AgAu2Zn5 in I4/mmm by DFT (r2SCAN) => EFG Vzz (Au) -6.47 ×10²¹ V/m², EFG asymmetry parameter η at the Au site 0.00, absolute value of eQV_zz/h at the gold nucleus 85.6 MHz, highest-frequency Au NQR line 42.8 MHz
Ir2PtZn4 intermetallic in Cmmm, orthorhombic by DFT (r2SCAN) => EFG Vzz (Ir) -9.37 ×10²¹ V/m², EFG asymmetry parameter η at the Ir site 0.75, absolute value of eQV_zz/h at the iridium nucleus 185 MHz, highest-frequency Ir NQR line 101 MHz, EFG Vzz (Pt) 19.1 ×10²¹ V/m², EFG asymmetry parameter η at the Pt site 0.39